Calculated properties

r2SCAN+rVV10 predicts that a bilayer of α-In2Se3-type In2S3 (fourfold side up) on α-In2Se3-type In2S3 (fourfold side down) sliding from AbBcA BcAaB to AbBcA CaBbC stacking (sites lettered from the bottom, anions in capitals) (remark: not checked against measurements) has a lattice constant set equal to that of the freestanding monolayer of 3.868 angstrom, a magnitude of the electrostatic potential step across a lone α-In2Se3-type In2S3 layer on this lattice of 1.64 V, an interlayer binding energy (in AbBcA CaBbC stacking) of 16.18 meV/Å² and a peak interlayer shear stress (out of AbBcA CaBbC stacking) of 382 MPa.

optB86b-vdW gives parallel two-layer InSe with the top layer sliding from BccB to CaaC over an AbbA bottom layer (at -1% biaxial strain, sites lettered from the bottom, anions in capitals) (remark: not checked against measurements) a lattice constant (fixed at the monolayer value under this strain) of 3.982 angstrom, an electrostatic potential step change (top − bottom, in vacuum) of 27.1 mV, a half the magnitude of the change in 2D out-of-plane polarization on switching of 0.120 pC/m, a 2D stiffness coefficient C11 of a single layer of 56.0 N/m and a 2D stiffness coefficient C12 of a single layer of 16.4 N/m.